An atomically thin sheet of PbI2 (lead iodide) (P63mc) (number of layers: 2) was studied in PBEsol+D3(BJ), where its CBM depth below vacuum equals 3.93 eV.
ordered HfSe1.5Te0.5 (Cm) was studied in PBE+D3(BJ), where its E_f equals -1.20 eV atom⁻¹.
Within optB86b-vdW, ordered WSi1.5Ge0.5 (Amm2) is found to have a DOS within ~0.2 eV of EF of 0.111 states/eV per atom.
H2YGaO4 (Pm) was studied in GGA-PBE, where its bulk elastic modulus equals 115 GPa.
Within DFT-LDA, a sheet of Sn2GeSe6 (P-31m) (1 layer) (remark: doubtful: it includes the strain energy of another functional's geometry) is found to have an E_f of -0.20 eV atom⁻¹.
Sc_Ti (next to 2 Ag, 4 Cu and 8 Ti) in CuAgTi2 (P4mm) (on 1 of 16 sublattice sites) was studied in GGA-PBEsol, where its DOS within ~0.4 eV of EF equals 0.621 states/eV per atom.
Within HSE06@PBE, the (001) surface of GaNbO4 (C2/m) (12.6 Å film) is found to have a theoretical direct band gap of 5.592 eV.
Within PET-OMat-S (machine-learned potential), a neutral Li interstitial in AgI (I-4m2) (under +3% of biaxial strain in the (001) plane, 32-atom cell, Ag-rich) is found to have a formation energy of -0.74 eV.
Within GGA-PBE, the B2 FeCo (110) surface (Pm-3m) (film thickness 10.0 Å) is found to have a surface energy γ of 2.29 J m-2.
Within PBEsol+D3(BJ), the 2H-zinc sulfide (10-10) surface (film thickness 6.7 Å) is found to have a CBM depth below vacuum of 3.75 eV. When ZnS (phase not stated) is measured, the electron affinity is 3.9 eV (300 K).
Within HSE06@PBE, ordered Mg0.5Zn0.5Ge2O5 (Amm2) is found to have a theoretical bandgap energy of 3.35 eV.
Within HSEsol, MoNbS4 (P-6m2) is found to have a theoretical bandgap energy of 0.00 eV.
the FeNi3 (100) surface (I4/mmm) (film thickness 5.3 Å) was studied in GGA-PBE, where its WF equals 4.71 eV.
YSc2In2N5 (Imm2) was studied in DFT-LDA, where its E_f equals -1.26 eV atom⁻¹.
Within GGA-PBEsol, the PtSeTe (11-20) surface (P3m1) (film thickness 9.8 Å) is found to have a surface energy γ of 0.94 J m-2.
Pt4MoV (C2/m) was studied in GGA-PBE, where its V/N equals 15.0 A^3/atom.
Within r2SCAN+D4, ZnSe (zinc selenide) (P4/nmm) is found to have a bulk elastic modulus of 25 GPa. In experiments on ZnSe (zincblende, F-43m), the bulk modulus is 62.4 GPa.
GaAlAs2 (Cm) was studied in PET-OMat-S (machine-learned potential), where its V/N equals 23.7 A^3/atom.
PbGa9Pd2 (P1) (middle dopant–dopant configuration) was studied in PET-OMAD-S (machine-learned potential), where its defect–defect interaction energy (negative if attractive) equals -0.912 eV.
Within PET-OMat-S (machine-learned potential), ordered Cd0.5Zn0.5Se0.5Te0.5 (P3m1) is found to have an E_f of -0.50 eV atom⁻¹.
GaAl2Mn6MgAs3 (P-6m2) was studied in PET-OMat-S (machine-learned potential), where its θD from the mean sound velocity equals 455.6 K.
the B3As2Sb (11-20) surface (P3m1) (film thickness 5.2 Å) was studied in HSEsol, where its WF equals 5.61 eV.
Within DFT-LDA, the Sn4Pt (001) surface (Ccce) (film thickness 6.5 Å) (remark: doubtful: it includes the strain energy of another functional's geometry) is found to have a surface energy γ of 0.83 J m-2.
Within DFT-LDA, an atomically thin sheet of ordered HfS0.5Se1.5 (Pm) (number of layers: 2) is found to have an average electron effective mass of 0.33 mₑ.